First-principles data

formula & case & functional & remark & result \\
\hline
HfO$_2$(001) (monoclinic, hydroxylated, 7.6 bridging OH/nm²) & those unreacted O-H bonds that were held in place (3 per cell) around the step O-H* + O-MoO2Cl* → (O)2MoO2* + HCl (earlier: MoO2Cl2 binds at O-H and loses Cl as HCl), cell area 1.1 nm² & finite-field PBEsol & not checked against measurements; the product may have lower forms; each bond is taken as a local mode & total IR intensity of their stretching modes after the reaction step (electric field normal to the surface) 23 km/mol \\
a-InGaZnO$_4$ surface at a coverage of 6.9 OH/nm² & those unreacted O-H bonds that were held in place (3 per cell) around the step O-ZrCl3* + H2O → O-ZrCl2(OH)* + HCl (earlier: ZrCl4 binds at O-H and loses Cl as HCl), cell area 1.2 nm² & finite-field PBEsol & not checked against measurements; one small patch, and a learned potential made the glass; other bonds also changed, which the equation doesn't show; each bond is taken as a local mode & total integrated IR intensity of their stretching bands before the step (out-of-plane polarization) 61 km/mol \\
α-cristobalite SiO2(101) with 4.9 single silanols per nm² & those unreacted O-H bonds that were held in place (5 per cell) around the step O-H* + BCl3 → O-BCl2* + HCl, 1.6 nm² cell & finite-field PBEsol & not checked against measurements; each bond is taken as a local mode & total integrated IR intensity of their stretching bands before the step (out-of-plane polarization) 35 km/mol \\
Si(110), with one H on each top Si atom & those unreacted Si-H bonds that were held in place (11 per cell) around the step Si-H* + HfCl4 → Si-HfCl3* + HCl, 1.3 nm² cell & finite-field PBEsol & not checked against measurements; the product may have lower forms; each bond is taken as a local mode & total IR intensity of their stretching modes after the reaction step (electric field normal to the surface) 40 km/mol \\
ZrO$_2$(001) (monoclinic, hydroxylated, 7.5 bridging OH/nm²) & those unreacted O-H bonds that were held in place (4 per cell) around the step O-H* + SiMe3(NMe2) → O-SiMe3* + HNMe2, cell area 1.1 nm² & finite-field PBEsol & not checked against measurements; the product may have lower forms; each bond is taken as a local mode & total IR intensity of their stretching modes after the reaction step (electric field normal to the surface) 19 km/mol \\
NH$_2$/NH-terminated β-Si$_3$N$_4$(10$\bar{1}$0) (4.5 NH$_2$ nm⁻², 4.5 NH nm⁻²) & those unreacted N-H bonds that were held in place (1 per cell) around the step N-H* + HfCl4 → N-HfCl3* + HCl, cell area 1.3 nm² & finite-field PBEsol & not checked against measurements; the product may have lower forms; each bond is taken as a local mode & total IR intensity of their stretching modes after the reaction step (electric field normal to the surface) 3 km/mol \\
hydrogen-terminated Si$_{0.5}$Ge$_{0.5}$(100) (2×1 reconstruction, one hydrogen atom at each end of every dimer) & those unreacted Ge-H bonds that were held in place (2 per cell) around the step Si-H* + Hf(NMe2)4 → Si-Hf(NMe2)3* + HNMe2, cell area 1.2 nm² & finite-field PBEsol & not checked against measurements; one random arrangement of the alloy; each bond is taken as a local mode & total integrated IR intensity of their stretching bands before the step (out-of-plane polarization) 49 km/mol \\
hydroxylated α-Al$_2$O$_3$(0001) with a bridging OH density of 15.3 nm⁻² & those unreacted O-H bonds that were held in place (16 per cell) around the step O-H* + Ru(EtCp)2 → O-Ru(EtCp)* + EtCpH, cell area 1.4 nm² & finite-field PBEsol & not checked against measurements; the product may have lower forms; each bond is taken as a local mode & total IR intensity of their stretching modes after the reaction step (electric field normal to the surface) 105 km/mol \\